Calculated properties

C17H17O5P (P2_1), Cl atom occupying an O lattice site (ClO), 2a position, fractional coordinates 0.13, 0.66, 0.6, equilibrated with the crystal's decomposition phases
functional: r2SCAN+rVV10 with HSE06 band edges
remark: further charges may be stable
formation energy for EF in the middle of the band gap: 0.24 eV

CaBi2O4 (C2/m), Cl atom occupying an O lattice site (ClO), 4i, frac. coords. 0.37 0 0.04, growth conditions minimizing the defect's E_form
functional: r2SCAN with HSE06 band edges
remark: further charges may be stable
formation energy for EF in the middle of the band gap: 0.62 eV

C12H16CaK2N12O16 (C2/m), Ca antisite on the K site (CaK), in equilibrium with the competing phases the host would decompose into
functional: r2SCAN+rVV10 with HSE06 band edges
remark: further charges may be stable
formation energy for EF in the middle of the band gap: 1.23 eV

Al2Si2O7 (C2/m), Ti atom occupying an Al lattice site (TiAl), defect formation energy minimized over growth conditions
functional: r2SCAN with HSE06 band edges
remark: The perfect crystal gains by a distortion that a defect or a carrier set off in another calculation, so it is probably unstable at 0 K, and these numbers are for the undistorted form; Its formation energy is below zero at every Fermi level, so either the crystal takes up this defect in bulk, or a competing phase that would limit it isn't listed
formation energy for EF in the middle of the band gap: -0.78 eV

Mg3TeO6 (R3), F atom occupying an O lattice site (FO), 9b lattice site, (x, y, z) = (0.05, 0.37, 0.28), growth limit where this defect forms most easily
functional: r2SCAN with HSE06 band edges
formation energy for EF in the middle of the band gap: 0.45 eV

Zn2MoO4(TeO3) (P2_1), Co atom occupying a Zn lattice site (CoZn), Wyckoff 2a (0.02, 0, 0.26), at the chemical potential limit that most favors the defect
functional: r2SCAN with HSE06 band edges
formation energy for EF in the middle of the band gap: 0.13 eV

melilite-type Sr2MgGe2O7, Sb atom occupying a Ge lattice site (SbGe), defect formation energy minimized over growth conditions
functional: r2SCAN with HSE06 band edges
formation energy for EF in the middle of the band gap: 1.07 eV

Zr3O3N2 (Cm), Nb atom occupying a Zr lattice site (NbZr), Wyckoff 2a (0.67, 0, 0.19), at the chemical potential limit that most favors the defect
functional: r2SCAN with HSE06 band edges
formation energy for EF in the middle of the band gap: 0.43 eV

Ba2AlNbO6 (Fm-3m), F atom occupying an O lattice site (FO), defect formation energy minimized over growth conditions
functional: r2SCAN with HSE06 band edges
remark: further charges may be stable
formation energy for EF in the middle of the band gap: -0.39 eV

Ca2NF (Fd-3m), N on F's site, in the growth that favours it most
functional: r2SCAN with HSE06 band edges
remark: further charges may be stable
formation energy for EF in the middle of the band gap: 0.61 eV

LiZn(CO3)(OH) (Pmn2_1), H vacancy (VH), defect formation energy minimized over growth conditions
functional: r2SCAN with HSE06 band edges
formation energy for EF in the middle of the band gap: 1.11 eV

Sn7GeO16 (Immm), Al on Ge's site, in the growth that favours it most
functional: r2SCAN with HSE06 band edges
remark: further charges may be stable
formation energy for EF in the middle of the band gap: 1.29 eV

Ga4 O7 Sn1 (Pmn21, orthorhombic), neodymium on the tin site, growth conditions giving the lowest defect formation energy
functional: r2SCAN with HSE06 band edges
remark: further charges may be stable
formation energy for EF in the middle of the band gap: 0.63 eV

Mg4ZrN4 (P-1), Nb atom occupying a Zr lattice site (NbZr), defect formation energy minimized over growth conditions
functional: r2SCAN with HSE06 band edges
remark: further charges may be stable; Its formation energy is below zero at every Fermi level, so either the crystal takes up this defect in bulk, or a competing phase that would limit it isn't listed
formation energy for EF in the middle of the band gap: -1.43 eV

ZnAlON (Pmc2_1), N antisite on the O site (NO), in equilibrium with the competing phases the host would decompose into
functional: r2SCAN with HSE06 band edges
formation energy for EF in the middle of the band gap: 1.01 eV

CaBi2HfO6 (R3), Al on Hf's site, in the growth that favours it most
functional: r2SCAN with HSE06 band edges
formation energy for EF in the middle of the band gap: 0.18 eV